Calculated properties

Compound, Symmetry, Case, Method, Formation enthalpy [eV per atom], observed
YPt2Ge, Pnma, -, r2SCAN, -1.1, -
Ca2CrO4, Pbca, -, r2SCAN+U, -2.8, -
Na12Cd7In, Cm, -, r2SCAN+rVV10, -0.1, -
In3AsSe6, Pm, -, r2SCAN+rVV10, -0.5, -
CoAl24B7N32, P1, -, PBE0, -1.2, -
Sc4Al3C6, P63/mmc, -, r2SCAN, -0.4, -
Y2Se3 (yttrium sesquiselenide), Fddd, -, HSE06, -2.2, -
Cr2AlB2, Cmmm, -, r2SCAN, -0.4, -
Ni2BiS, Pmma, -, r2SCAN+rVV10, -0.2, -
Ga2SbP, I-42d, -, r2SCAN+rVV10, -0.3, -
Zr7AlC8, Fm-3m, spin-paired calculation, r2SCAN, -0.7, -
Ag7MgCd4Ge4S16, P1, -, r2SCANh, -0.5, -
Ba8Sr7MoO4(O2)14, P1, -, r2SCAN, -2.1, -
Ag3SiS4, I-42m, -, r2SCAN+rVV10, -0.3, -
Rb2TiTe2Se, C2/c, -, r2SCAN+rVV10, -1.2, -
Ca2FeRuB2, P-4m2, -, r2SCAN+rVV10, -0.2, -
NaBi5Ta4O18, Cm, -, HSE06, -2.1, -
diaspore (aluminum oxide hydroxide), Pnma, -, r2SCAN, -2.5, "formation enthalpy -2000 kJ/mol for Al2O3(H2O) (diaspore, 298 K)"
jeppeite (potassium hexatitanate), -, -, HSEsol, -3.2, -
DyRhZn, Pnma, -, r2SCAN, -0.8, -
InTi3N2, P63/mmc, -, r2SCAN, -1.4, -
GeI2Br, C2/m, -, r2SCAN+rVV10, -0.4, -
KAgCO3 (potassium silver carbonate), Ibca, -, r2SCAN, -1.4, -
Mg8Cd7SnTe4Se12, P1, -, HSEsol, -0.9, -